[ωB97M-V/SMD//B3LYP-D4 with no outer waters] [Sc(H3SiO4)2(H2O)4]+ in water, octahedral, singlet, ligand bound by 2 O, protonated at O ×6; ligand, in any protonation state: silicate: HOMO energy = -10.863 eV, LUMO energy (may be a diffuse state) = 0.275 eV, continuum solvation energy = -526.9 kJ/mol, dipole moment (about the center of mass) = 31.74 D
[r2SCAN+rVV10] clean Co(0001) surface, N atom (bonded to 3 F, and to Co of the surface) of intact adsorbed NF3, coverage 1.19 per nm² (remark: at best metastable, as a reacted form is lower): bond length N-F = 1.40 Å, bond length N-Co (to the surface) = 2.00 Å, height above the adsorbate-free surface's top heavy atom = 2.2 Å
[r2SCAN] interstitially incorporated Ti in amorphous Si3N4, charge 0, mean over cells (remark: not checked against measurements; a learned potential made the glass; the guest binds to a flaw of the glass in some cells; a lower path may be missing; charge or spin leaves the guest in some cells): barrier to migrate 10 Å from its lowest site = 3.92 eV
[r2SCAN on HSE06 geometries] corundum (Al2O3), iridium interstitial, charge 0, spin 1/2, about C1 symmetry, nucleus: Al with 4 O at 1.76 to 2.01 Å and 1 Ir at 2.18 Å, 2.18 Å from the atom with the most spin (remark: this charge is never the stable one; the isotropic part lacks core polarization): isotropic ²⁷Al hyperfine coupling a = -55.3 MHz, axial ²⁷Al hyperfine coupling b (A∥ = a + 2b) = -0.87 MHz
[PBEsol with a finer k-mesh on r2SCAN+rVV10 geometries] (0001)-oriented wurtzite-type AlN between Ru(0001) electrodes at zero bias, 8 cation planes thick, hcp Ru strained to fit the film, abrupt single-domain model, with 1/3 N added for each outermost cation at its top interface, at the top electrode (remark: the same calculation in r2SCAN+rVV10 missed its lab check; includes any change in the interface's bonding): change in the electron barrier on polarization switching (pointing away from the electrode minus toward it) = -0.49 eV
[r2SCAN molecular dynamics] hydroxylated monoclinic HfO2(-111), 2.3 terminal and 2.3 bridging OH groups per square nanometre, recoil ejection of H from the surface, kick along the outward normal to the H atom, which has 1 H-O bond to the surface and is outermost, 1.31 nm² cell at 0 K, one trajectory after a recoil of 5.892 eV: force pulling the H back (at 1.69 fs) = 5.39 eV/Å, force pulling the H back (at 3.93 fs) = 4.82 eV/Å, force pulling the H back (at 8.69 fs) = 0.80 eV/Å, force pulling the H back (at 16.61 fs) = 0.01 eV/Å, force pulling the H back (at 24.5 fs) = 0.02 eV/Å
[RPBE//rev-vdW-DF2] H elimination from adsorbed SiH2Cl2 to adsorbed SiHCl2 on Si-terminated PtSi(011) (lattice axes b < a < c) carrying 6.3 Cl/nm², 1.58 nm² cell (remark: the surface itself rearranges): reverse activation barrier from the separately adsorbed products = 0.63 eV, energy of the transition state relative to the gas-phase reactant = 2.01 eV
[harmonic transition-state theory on r2SCAN+rVV10//rev-vdW-DF2] RhCl(PF3)2(ads) → RhCl(PF3)(ads) + PF3(ads) on O-covered Rh(111), initial O coverage 10.2 atoms nm⁻², 1.57 nm² cell (remark: the same calculation in rev-vdW-DF2 missed its lab check on clean surfaces' barriers; the barrier may be too high, as the path starts above the reactants' lowest state; the slab's lower magnetic state isn't used; may be too fast, as any rise to the separated fragments isn't counted): log10 of the forward rate constant in s⁻¹ (200 °C) = 3.0, log10 of the forward rate constant in s⁻¹ (300 °C) = 4.7, log10 of the forward rate constant in s⁻¹ (400 °C) = 5.8, log10 of the reaction probability per collision from the gas (300 °C, if the layer doesn't block it) = 0.0
[r2SCAN + T-matrix and Boltzmann transport] zinc-blende GaP (space group F-43m), interstitial As, charge -1, no free-carrier scattering (remark: this method missed its lab check on dopants that give free carriers; the defect's scattering is probably a little low): lattice thermal conductivity at 300 K (1e17 defects/cm³) = 101 W/(m K), lattice thermal conductivity at 300 K (1e18 defects/cm³) = 86.0 W/(m K), lattice thermal conductivity at 300 K (1e19 defects/cm³) = 52.3 W/(m K), lattice thermal conductivity at 300 K (1e20 defects/cm³) = 23.4 W/(m K)
[HISS] regular Si-Si bond site near the interface in model 2 of the SiO2/Si(001) stack, 1.9 Å into the Si from interface 1, total charge 0, reaction: Si-Si + HF → Si-F + H-Si (remark: one path at one site in one model; an end point may not be fully relaxed; the path dips below its start; the reactants have a lower arrangement; not checked against measurements): energy of the initial state relative to the neutral site alone and HF in the gas = 0.07 eV
[PBEsol on r2SCAN geometries] initially clean TiN(100) surface with H added to a coverage of 8.4 × 10¹⁴ cm⁻², recoil ejection of NH3 from the surface, kick along the outward normal to the group NH3 as a whole, which has 1 N-Ti bond to the surface and whose N lies 0.65 Å below the highest atom, 0.71 nm² cell at 0 K (remark: not checked against measurements): frozen-atom removal energy (to take neutral NH3 far away with every atom frozen) = 1.59 eV
[r2SCAN] Mo (space group Im-3m, no. 229), ordered alloy with vanadium at a site fraction x = 1/16 on the molybdenum sublattice, neutral Mo15V cell of symmetry Pm-3m, in tension along [100], other stresses relaxed (remark: not checked against measurements; earlier instabilities weren't tested): ideal tensile strength (first peak of the true stress) = 31.0 GPa, engineering tensile strain at the peak stress = 12.5 %
[LAK on r2SCAN geometries] hexagonal SiC (4H, P6₃mc) with 1.3×10²¹ V atoms/cm³ occupying 2.78% of the Si positions, periodic array of neutral dopants, site beside 4 C (quasi-cubic), at the undoped r2SCAN lattice, site symmetry m, no spin-orbit coupling (remark: not checked against measurements; another form is close in energy, and other methods may prefer it): theoretical mean energy of the minority-spin impurity band in the gap (above the valence band edge) = 2.76 eV, theoretical bottom of the minority-spin impurity band in the gap (above the valence band edge) = 2.64 eV, theoretical top of the minority-spin impurity band in the gap (above the valence band edge) = 2.84 eV, filling of the minority-spin impurity band in the gap = 0.0 %, share on V of the minority-spin impurity band in the gap = 85 %, share on V's neighbors of the minority-spin impurity band in the gap = 2 %
[PBEsol ΔSCF on r2SCAN+rVV10 geometries] clean Cu(111) surface, C atom (bonded to 3 H and Al) of intact adsorbed AlMe, coverage 1.14 per nm² (remark: not checked against measurements; the hole is probably overscreened in this small cell): core-level C 1s binding-energy shift (relative to C bonded to 3 H and Al in gaseous AlMe, after adding the adsorbate-free surface's work function) = -0.79 eV
[r2SCAN] non-crystalline In–Ga–Zn oxide with [In]:[Ga]:[Zn] = 4:1:1, O atom (bonded to 3 In; 3.33 Å from the defect) at interstitial H (charge -1; as H on metal; nearest metals Zn at 1.6 Å, In at 1.9 Å, Ga at 2.8 Å, In at 2.9 Å and Ga at 3.0 Å) (remark: not checked against measurements; a learned potential made the glass; usually not the lowest form at this charge; includes a lasting rearrangement of the glass; without the cell's charged background, about 0.2 eV higher per unit of positive charge; with the core hole its sign may differ): initial-state O 1s binding-energy shift (relative to its element's mean in the defect-free film) = -0.57 eV, initial-state O 1s binding-energy shift (relative to the same atom without the defect) = 0.10 eV
[r2SCAN] one fluorine atom introduced into the amorphous Ru72B28 structure, in one cell, at the most stable site, with nearby atoms Ru 2.11, Ru 2.13, Ru 2.25, Ru 2.57 Å away, without zero-point energy (remark: not checked against measurements; a most stable site has a host atom moved to another place, and a lower one may have been missed; a learned potential made the glass): solution energy at the most stable site (per atom, from F2 gas) = -1.07 eV